Calculated properties

With HSE06 on r²SCAN geometries, we obtain for an O atom (bonded to 3 Ga and 1 Zn; 3.04 Å from the defect) at an O vacancy holding one H (charge -1; as H on metal; the missing O was bonded to 3 Ga and 1 Zn; nearest metals Ga at 1.6 Å, Ga at 1.7 Å, Ga at 2.3 Å, Zn at 2.6 Å and Ga at 3.4 Å) in amorphous Ga-Zn oxide (Ga:Zn = 5:1) (remark: such values missed their lab check; a learned potential made the glass; metals trap two of the electrons) a quadrupole coupling C_Q of ¹⁷O of 2.67 MHz.
Calculations on an O atom (bonded to 2 In and 2 Zn; 3.08 Å from the defect) at an O vacancy with one H 2.9 Å away (charge -1; as H on metal; the missing O was bonded to 4 Zn; the metals nearest to the vacant site are Zn at 1.5 Å, Zn at 1.6 Å, Zn at 1.8 Å, Zn at 2.3 Å and Zn at 3.2 Å) in amorphous In-Zn-O with In:Zn = 1:2 with LAK on r²SCAN geometries (remark: such values missed their lab check; a learned potential made the glass; it may ionize in a larger cell; metals trap two of the electrons, and in HSE06 such forms are almost never as stable as charge +1; the sign means little, as η is near 1) yield a quadrupole coupling C_Q of ¹⁷O of 2.00 MHz.
Calculations on an O atom (neighbours Ga at 1.85 Å (which has 4 O), Ga at 1.87 Å (4 O), Ga at 2.01 Å (5 O); 1.96 Å from the defect) at an O vacancy with one H 3.4 Å away (charge +1; as H on metal; the missing O was bonded to 1 In and 3 Ga; the metals nearest to the vacant site are Ga at 1.8 Å, Ga at 2.0 Å, Ga at 2.2 Å, In at 2.7 Å and Ga at 3.3 Å) in amorphous In-Ga-O with In:Ga = 1:2 with HSE06 on r²SCAN geometries (remark: such values missed their lab check; a learned potential made the glass) yield a quadrupole coupling C_Q of ¹⁷O of 6.56 MHz and a field-gradient asymmetry η of 0.21.
Calculations on an O atom (bonded to 4 Zn; 3.40 Å from the defect) at an O vacancy with one H 3.8 Å away (charge -1; as H on metal; the missing O was bonded to 2 Ga and 1 Zn; the metals nearest to the vacant site are Zn at 1.7 Å, Ga at 1.8 Å, Zn at 2.1 Å, Zn at 2.4 Å and Zn at 2.8 Å) in amorphous Ga-Zn-O with Ga:Zn = 1:2 with HSE06 on r²SCAN geometries (remark: such values missed their lab check; a learned potential made the glass; metals trap two of the electrons, and in HSE06 such forms are almost never as stable as charge +1) yield a quadrupole coupling C_Q of ¹⁷O of -2.72 MHz.
With HSE06 on r²SCAN geometries, we obtain for an O atom (bonded to 1 In, 1 Ga and 1 Zn; 3.24 Å from the defect) at an O vacancy holding one H (charge +1; as H on metal; the missing O was bonded to 1 In, 1 Ga and 1 Zn; nearest metals Ga at 1.9 Å, Zn at 1.9 Å, In at 2.2 Å, Ga at 3.5 Å and Ga at 3.5 Å) in a-InGaZnO<sub>4</sub> (cooling rate 3 K/ps) (remark: such values missed their lab check; a learned potential made the glass) a quadrupole coupling C_Q of ¹⁷O of 3.79 MHz.
With r²SCAN, we obtain for an O atom (bonded to 3 In; 3.21 Å from the defect) at an O vacancy (charge 0; the missing O was bonded to 3 In and 1 Ga; nearest metals In at 1.7 Å, In at 2.0 Å, Ga at 2.4 Å, In at 2.7 Å and In at 3.6 Å) in amorphous In-Ga-O with In:Ga = 3:1 (remark: such values missed their lab check; a learned potential made the glass) a quadrupole coupling C_Q of ¹⁷O of 5.02 MHz and a field-gradient asymmetry η of 0.72.
With LAK on r²SCAN geometries, we obtain for an O atom (bonded to 2 In and 2 Ga; 3.83 Å from the defect) at an O vacancy (charge +2; the missing O was bonded to 1 In and 2 Ga; nearest metals In at 2.2 Å, Ga at 2.4 Å, Ga at 3.2 Å, In at 3.7 Å and Ga at 3.8 Å) in amorphous In-Ga-Zn oxide (In:Ga:Zn = 3:2:1) (remark: such values missed their lab check; a learned potential made the glass) a quadrupole coupling C_Q of ¹⁷O of 2.89 MHz.
With r²SCAN, we obtain for an O atom (bonded to 4 In; 3.19 Å from the defect) at an O vacancy with one H 3.1 Å away (charge -1; as H on metal; the missing O was bonded to 3 In; the metals nearest to the vacant site are In at 1.5 Å, In at 2.1 Å, In at 2.4 Å, Zn at 2.4 Å and In at 3.6 Å) in amorphous In-Zn-O with In:Zn = 2:1 (remark: such values missed their lab check; a learned potential made the glass; it may ionize in a larger cell; metals trap two of the electrons, and in HSE06 such forms are almost never as stable as charge +1; includes a lasting rearrangement of the glass) a quadrupole coupling C_Q of ¹⁷O of -1.70 MHz and a field-gradient asymmetry η of 0.55.
Calculations on an O atom (bonded to 1 In and 2 Ga at 1.86 to 2.15 Å) in amorphous In-Ga-O with In:Ga = 1:5 (no defects, quench #7) with r²SCAN with semicore states (remark: such values missed their lab check; a learned potential made the glass) yield a quadrupole coupling C_Q of ¹⁷O of 6.20 MHz.
Calculations on an O atom (bonded to 2 In, 1 Ga and 1 Zn at 1.86 to 2.17 Å) in amorphous In-Ga-Zn oxide (In:Ga:Zn = 3:1:1) (defect-free, quenched sample 8) with r²SCAN with semicore states (remark: such values missed their lab check; a learned potential made the glass) yield a quadrupole coupling C_Q of ¹⁷O of 4.20 MHz.
Calculations on an O atom (bonded to 1 In, 1 Ga and 1 Zn; 2.73 Å from the defect) at an O vacancy holding one H (charge -1; as H on metal; the missing O was bonded to 1 In, 1 Ga and 1 Zn; nearest metals Ga at 1.8 Å, Zn at 2.1 Å, In at 2.6 Å, Zn at 3.0 Å and Ga at 3.2 Å) in non-crystalline In–Ga–Zn oxide with [In]:[Ga]:[Zn] = 1:2:1 with LAK on r²SCAN geometries (remark: such values missed their lab check; a learned potential made the glass; it may ionize in a larger cell; metals trap two of the electrons, and in HSE06 such forms are almost never as stable as charge +1) yield a quadrupole coupling C_Q of ¹⁷O of 4.47 MHz.
Calculations on an O atom (bonded to 3 In and 1 Ga; to 3 In without the defect; 3.52 Å from the defect) at interstitial H (charge +1; as a hydroxyl; nearest metals Ga at 2.4 Å, In at 2.6 Å, In at 2.8 Å, In at 2.9 Å and Zn at 3.2 Å) in non-crystalline In–Ga–Zn oxide with [In]:[Ga]:[Zn] = 10:1:1 with LAK on r²SCAN geometries (remark: such values missed their lab check; a learned potential made the glass; includes a lasting rearrangement of the glass) yield a quadrupole coupling C_Q of ¹⁷O of -1.99 MHz.
Calculations on an O atom (bonded to 3 In; 3.07 Å from the defect) at an O vacancy holding one H (charge -1; as H on metal; the missing O was bonded to 4 In; nearest metals In at 2.0 Å, In at 2.2 Å, In at 2.3 Å, In at 2.4 Å and Zn at 3.3 Å) in amorphous In-Zn-O with In:Zn = 5:1 with LAK on r²SCAN geometries (remark: such values missed their lab check; a learned potential made the glass; it may ionize in a larger cell; metals trap two of the electrons, and in HSE06 such forms are almost never as stable as charge +1) yield a quadrupole coupling C_Q of ¹⁷O of 4.37 MHz.
Calculations on an O atom (bonded to 1 Ga and 2 Zn; 3.09 Å from the defect) at an O vacancy holding two H (charge +2; as one H on metal and a hydroxyl; the missing O was bonded to 4 Zn; nearest metals Zn at 1.9 Å, Zn at 2.0 Å, Zn at 2.4 Å, Zn at 2.7 Å and Zn at 3.5 Å) in amorphous Ga-Zn-O with Ga:Zn = 1:5 with r²SCAN (remark: such values missed their lab check; a learned potential made the glass) yield a quadrupole coupling C_Q of ¹⁷O of 5.34 MHz and a field-gradient asymmetry η of 0.52.
With r²SCAN with semicore states, we obtain for an O atom (bonded to 3 In at 2.08 to 2.13 Å) in amorphous In-Zn-O with In:Zn = 1:3 (no defects, quench #5) (remark: such values missed their lab check; a learned potential made the glass) a quadrupole coupling C_Q of ¹⁷O of 4.31 MHz.
Calculations on an O atom (bonded to 2 Ga and 1 Zn; 3.03 Å from the defect) at an O vacancy holding two H (charge +2; as one H on metal and a hydroxyl; the missing O was bonded to 1 In, 1 Ga and 2 Zn; nearest metals Zn at 1.9 Å, Zn at 2.0 Å, Ga at 2.2 Å, In at 2.4 Å and Ga at 3.5 Å) in non-crystalline In–Ga–Zn oxide with [In]:[Ga]:[Zn] = 1:4:1 with HSE06 on r²SCAN geometries (remark: such values missed their lab check; a learned potential made the glass; the structure isn't a minimum in HSE06) yield a quadrupole coupling C_Q of ¹⁷O of 4.01 MHz.
With r²SCAN with semicore states, we obtain for an O atom (bonded to 1 In and 2 Ga at 1.85 to 2.14 Å) in non-crystalline In–Ga–Zn oxide with [In]:[Ga]:[Zn] = 2:3:1 (no defects, quench #7) (remark: such values missed their lab check; a learned potential made the glass) a quadrupole coupling C_Q of ¹⁷O of 5.48 MHz.
Calculations on an O atom (bonded to 3 In and 1 Zn; 2.05 Å from the defect) at interstitial H (charge +1; as a hydroxyl; nearest metals In at 2.6 Å, In at 2.7 Å, In at 2.7 Å, In at 2.8 Å and In at 2.9 Å) in amorphous In-Zn-O with In:Zn = 1:1 with HSE06 on r²SCAN geometries (remark: such values missed their lab check; a learned potential made the glass) yield a quadrupole coupling C_Q of ¹⁷O of -2.92 MHz.
Calculations on an O atom (neighbours Ga at 1.83 Å (which has 4 O), Zn at 1.91 Å (4 O), Zn at 1.97 Å (4 O); 3.27 Å from the defect) at an O vacancy holding one H (charge +1; as H on metal; the missing O was bonded to 1 In, 1 Ga and 1 Zn; nearest metals Ga at 1.7 Å, In at 2.3 Å, Zn at 2.4 Å, In at 3.3 Å and Zn at 3.3 Å) in non-crystalline In–Ga–Zn oxide with [In]:[Ga]:[Zn] = 2:1:2 with r²SCAN (remark: such values missed their lab check; a learned potential made the glass) yield a quadrupole coupling C_Q of ¹⁷O of -4.26 MHz and a field-gradient asymmetry η of 0.78.
Calculations on an O atom (bonded to 3 In at 2.03 to 2.07 Å) in amorphous In2O3 (defect-free, quenched sample 6) with LAK on r²SCAN geometries (remark: such values missed their lab check; a learned potential made the glass) yield a quadrupole coupling C_Q of ¹⁷O of 5.01 MHz.
Calculations on an O atom (bonded to 2 In and 1 Zn; 3.84 Å from the defect) at an O vacancy (charge +2; the missing O was bonded to 2 In and 2 Zn; nearest metals Zn at 2.3 Å, In at 2.3 Å, In at 2.3 Å, Zn at 2.8 Å and Zn at 3.2 Å) in non-crystalline In–Ga–Zn oxide with [In]:[Ga]:[Zn] = 1:1:2 with HSE06 on r²SCAN geometries (remark: such values missed their lab check; a learned potential made the glass) yield a quadrupole coupling C_Q of ¹⁷O of 5.91 MHz.
Calculations on an O atom (bonded to 3 Ga; to 2 Ga without the defect; 3.02 Å from the defect) at interstitial H (charge +1; as a hydroxyl; nearest metals Ga at 2.4 Å, Ga at 2.5 Å, Ga at 2.8 Å, Ga at 3.0 Å and Ga at 3.1 Å) in amorphous Ga2O3 with LAK on r²SCAN geometries (remark: such values missed their lab check; a learned potential made the glass; includes a lasting rearrangement of the glass) yield a quadrupole coupling C_Q of ¹⁷O of 5.40 MHz.
Calculations on an O atom (bonded to 4 In at 2.14 to 2.48 Å) in amorphous In-Ga-Zn oxide (In:Ga:Zn = 2:1:3) (defect-free, quenched sample 5) with LAK on r²SCAN geometries (remark: such values missed their lab check; a learned potential made the glass) yield a quadrupole coupling C_Q of ¹⁷O of -3.17 MHz.
Calculations on an O atom (bonded to 3 Ga; 2.90 Å from the defect) at interstitial H (charge +1; as a hydroxyl; nearest metals Ga at 2.4 Å, Ga at 2.5 Å, Zn at 2.6 Å, Zn at 2.7 Å and Ga at 2.9 Å) in non-crystalline In–Ga–Zn oxide with [In]:[Ga]:[Zn] = 1:3:6 with HSE06 on r²SCAN geometries (remark: such values missed their lab check; a learned potential made the glass) yield a quadrupole coupling C_Q of ¹⁷O of 5.13 MHz.